DFT results

Task: estimate the r2SCAN with a full core hole result for an O atom (neighbours Ga at 1.85 Å (which has 5 O), Ga at 1.87 Å (4 O), Ga at 1.92 Å (5 O)) in glassy Ga2O3 (pristine, quenched model 3, 1 eV broadening, energies calibrated against the measured ZnO peak) (remark: not checked against measurements; a learned potential made the glass).
Answer: peak absorption cross section at the oxygen K edge (1st peak out of 3) 1.37 Mb, X-ray absorption cross-section σ at the 2nd of 3 O K-edge peaks 0.61 Mb and σ_abs at the 3rd of 3 O K-edge peaks 0.65 Mb

Task: estimate the r2SCAN with a full core hole result for an O atom (neighbours Ga at 1.84 Å (which has 4 O), Ga at 1.88 Å (5 O), In at 2.15 Å (6 O)) in amorphous indium gallium zinc oxide with an atomic ratio of In:Ga:Zn = 1:3:2 (pristine, quenched model 3, 1 eV broadening, energies calibrated against the measured ZnO peak) (remark: not checked against measurements; a learned potential made the glass).
Answer: peak absorption cross section at the oxygen K edge (1st peak out of 2) 1.05 Mb and X-ray absorption cross-section σ at the 2nd of 2 O K-edge peaks 1.02 Mb